Calculations on LaYNiCu (No. 38) with SCAN (remark: doubtful: it includes the strain energy of another functional's geometry) yield a ΔEf of -0.31 eV per atom.
Calculations on Co2AuSi2 (No. 127) with MACE-MPA-0 (machine-learned potential) yield a Voigt–Reuss–Hill shear modulus of 24.90 GPa, a Young's modulus (Voigt–Reuss–Hill average) of 71.67 GPa, an elastic constant C11 of 223.8 GPa, an elastic constant C12 of 217.2 GPa, an elastic constant C13 of 129.7 GPa and an elastic constant C33 of 364.2 GPa.
Calculations on ZrTiN2 (No. 123) with PET-OMat-S (machine-learned potential) yield a structural energy difference relative to the P-6m2 form of -68.05 meV atom⁻¹.
With DSH, we obtain for chalcopyrite MgSiP2 (No. 122) (+1.5% shear strain between [100] and [001]) a theoretical band gap of 2.19 eV. As measured, unstrained MgSiP2 (chalcopyrite, I-42d) has a band gap of 2.03 eV.
Calculations on CaZr2Ir2 (I4/mmm) (+3% biaxial strain in the (001) plane, other dimensions held) with rev-vdW-DF2 yield a mean density of states in a window of roughly ±0.2 eV centred on EF of 0.776 states/eV per atom, a ΔE vs. the undeformed cell of 31.11 meV atom⁻¹ and a direction-averaged in-plane stress σip (positive for tension) of 6.913 GPa.
Calculations on Cs3Rb5Te4 (No. 6) with PET-OMAD-S (machine-learned potential) yield a volume of 47.2 Å^3/atom.
Calculations on NaLi2AuI4 (I-42m) (on the lattice of NaLi2AgI4) with r²SCAN (remark: without LO-TO splitting) yield a highest optical phonon frequency at Γ of 271 1/cm.
Calculations on InSbO3 (R3m) with PET-OMat-S (machine-learned potential) yield a Voigt–Reuss–Hill shear modulus of 21.43 GPa, a Young's modulus (Voigt–Reuss–Hill average) of 58.28 GPa, an elastic constant C11 of 142.4 GPa, an elastic constant C12 of 87.38 GPa, an elastic constant C13 of 32.03 GPa and an elastic constant C33 of 84.66 GPa.
With vdW-DF2, we obtain for BaSrPb2Br8 (No. 2) a ΔEf of -1.87 eV per atom.
Calculations on CaGe4O9 (No. 5) with WC (remark: doubtful: it includes the strain energy of another functional's geometry) yield a ΔEf of -1.92 eV per atom.
Calculations on NbCo3Si4 (No. 146) with PBEsol (remark: without LO-TO splitting) yield a highest optical phonon frequency at Γ of 440 1/cm.
Calculations on HfRu3N4 (No. 221) with r²SCAN (remark: doubtful: two programs disagree under PBEsol) yield a ΔEf of -0.03 eV per atom.
With HSE06, we obtain for RbLiSO4 (No. 216) (on the lattice of CsLiSO4) a theoretical band gap of 6.62 eV.
With r²SCAN, we obtain for Zn2InGa3O8 (No. 166) (remark: doubtful) a hole effective mass mh* harmonically averaged over directions of 1.978 m0.
Calculations on WZ AlAs (-2.4% uniaxial strain along [0001]) with GFN1-xTB (tight binding) yield a ΔE vs. the undeformed cell of 4.633 meV atom⁻¹ and a uniaxial stress (tension positive) of -2.845 GPa.
Calculations on SrPd2Sb (R-3m) with PET-OMAD-S (machine-learned potential) yield a volume of 23.3 Å^3/atom.
With PET-OMAD-S (machine-learned potential), we obtain for K2CdBr2Cl2 (No. 12) (-0.75% biaxial strain in the (001) plane) a volume of 29.6 Å^3/atom.
With r2SCAN+SOC, we obtain for BAl3PSb3 (No. 160) a mean density of states in a window of roughly ±0.2 eV centred on EF of 0.078 states/eV per atom.
With PBEsol+U, we obtain for Ti4Ni4In2SbAs (No. 82) a volume of 15.8 Å^3/atom.
With OFR2, we obtain for VMoSiGe (Pmm2) a mean density of states in a window of roughly ±0.2 eV centred on EF of 0.663 states/eV per atom.
Calculations on Li2BaTiO4 (I-42m) (+1.5% uniaxial strain along [001]) with PET-OMAD-S (machine-learned potential) yield a volume of 13.1 Å^3/atom.
With r²SCAN, we obtain for W4TiC5 (No. 187) a spin polarisation near the Fermi level of 29.88 %.
With r2SCAN+rVV10, we obtain for kesterite Cu2ZnSnSe4 (No. 82) (at 1.5 GPa) (remark: doubtful: the gap is so narrow that the bands may be crossed or inverted) a theoretical band gap of 0.14 eV. In experiments on Cu2ZnSnSe4 (I-4) at ambient pressure, the band gap is 1.0 eV (direct).
Calculations on CaSn2Sb (No. 123) (-3% biaxial strain in the (001) plane) with LDA yield a lowest zone-center optical phonon frequency (negative if imaginary) of 57.36 1/cm.